In2AlF6 [#12]; GGA-PBEsol (remark: doubtful: the result may have an error that comes from the set-up or the analysis); R(589 nm) 0.574 %; optical constant n at 589 nm 1.149; k (589 nm) 0.067
Re3Fe3Ga2 [#47]; r²SCAN (remark: doubtful); R(589 nm) 58.47 %; optical constant n at 589 nm 3.693; k (589 nm) 3.680; optical constant n at 193 nm 1.742; k (193 nm) 2.217
V4GaGe [#123]; r2SCAN+rVV10; R(589 nm) 53.48 %; optical constant n at 589 nm 4.064; k (589 nm) 3.049; optical constant n at 193 nm 1.833; k (193 nm) 2.472
W2MoS2Se2Te2 [#156], (0001) biaxial strain, ε = -3%; r2SCAN+D3(BJ); R(589 nm) 39.34 %; optical constant n at 589 nm 4.167; k (589 nm) 0.883; optical constant n at 193 nm 2.028; k (193 nm) 2.297
CrB-type NbB, (001) biaxial strain, ε = +2.25%; r²SCAN; R(589 nm) 51.85 %; optical constant n at 589 nm 3.194; k (589 nm) 2.991; optical constant n at 193 nm 1.943; k (193 nm) 2.298
CrNi2Al3 [#123]; GGA-PBEsol (remark: not the ground state); R(589 nm) 52.31 %; optical constant n at 589 nm 2.376; k (589 nm) 2.921; optical constant n at 193 nm 1.829; k (193 nm) 2.338
Lu3O4At [#123]; HSE06+BSE; R(589 nm) 16.56 %; optical constant n at 589 nm 2.372
Ti2TaVN2 [P4mm], -1.5% biaxial strain in the (100) plane; r2SCAN+rVV10; R(589 nm) 54.27 %; optical constant n at 589 nm 2.861; k (589 nm) 3.181; optical constant n at 193 nm 1.763; k (193 nm) 2.361
ZnSiN2 [#166]; r²SCAN; R(589 nm) 34.98 %; optical constant n at 589 nm 3.413; k (589 nm) 1.233; optical constant n at 193 nm 1.946; k (193 nm) 1.323; vs experiment: ZnSiN2 (Pna21): refractive index = 2.205 (film, at 676.4 nm, along c, TE max guided mode, assumed to be n_z)
Zr2Al3 [Fdd2], -1% biaxial strain in the (001) plane; GGA-PBEsol; R(589 nm) 52.03 %; optical constant n at 589 nm 3.530; k (589 nm) 2.986; optical constant n at 193 nm 1.471; k (193 nm) 2.798
Pd2InSn [#47]; GGA-PBEsol; R(589 nm) 64.10 %; optical constant n at 589 nm 2.241; k (589 nm) 3.803; optical constant n at 193 nm 1.081; k (193 nm) 2.058
YAu4Li2 [#139], same cell size and shape as YAu4Ag2; r²SCAN; R(589 nm) 51.32 %; optical constant n at 589 nm 2.455; k (589 nm) 2.870; optical constant n at 193 nm 0.925; k (193 nm) 1.739
V3NbAl2N2 [#156]; GGA-PBEsol; R(589 nm) 50.74 %; optical constant n at 589 nm 4.189; k (589 nm) 2.663; optical constant n at 193 nm 1.708; k (193 nm) 2.639
PdIn2F5 [#123]; r²SCAN (remark: doubtful: the k-mesh, or the interpolation on it, may be too coarse); R(589 nm) 3.295 %; optical constant n at 589 nm 1.433; k (589 nm) 0.087
Ta3Au5 [#123]; BEEF-vdW; R(589 nm) 53.94 %; optical constant n at 589 nm 3.381; k (589 nm) 3.189; optical constant n at 193 nm 1.831; k (193 nm) 2.141
Ti2NbMn3 [#123], ε_[001] = -0.75%, uniaxial; GGA-PBEsol; R(589 nm) 62.32 %; optical constant n at 589 nm 4.748; k (589 nm) 4.167; optical constant n at 193 nm 0.735; k (193 nm) 2.651